DFT results

We ran r2SCAN+rVV10 on tetragonal Bi₂Ba₅O₂ (space group P4/mmm) and found that its mass density is 6.19 g/cm³, its energy relative to competing phases is 42 meV per atom and its atomization energy per atom is 4.37 eV atom⁻¹.
We ran DFT-r2SCAN on Sr2ZnSn3 (space group P63/mmc) and found that its mass density is 5.42 g/cm³, its energy relative to competing phases is -4 meV per atom, its atomization energy per atom is 3.09 eV atom⁻¹ and its DOS at the Fermi level is 0.07 per eV per atom.
When monoclinic BeSiAsP (space group Cc) is calculated with DFT-r2SCAN, the mass density is 3.34 g/cm³, the energy relative to competing phases is 4 meV per atom and the atomization energy per atom is 4.05 eV atom⁻¹.
We ran DFT-r2SCAN on orthorhombic NiFeO₅P (space group Pnma) and found that its mass density is 4.36 g/cm³, its energy relative to competing phases is -19 meV per atom and its atomization energy per atom is 5.29 eV atom⁻¹.